| crystal | system | theory | remark | energy of the final state relative to the neutral dangling bond alone, H2 in the gas and an electron at the conduction edge of Si [eV] |
|---|---|---|---|---|
| O₂Si≡Si• centre near the SiO2/Si(110) interface | 1.4 Å into the amorphous SiO2 from interface 1, total charge -1, reaction: Si-H + H in a bond of the channel → bare Si + H2 | HISS | one path at one site in one model; the bonds that change differ from those named; the products have a lower arrangement; the same calculation in HSE06 missed its lab check | 0.97 |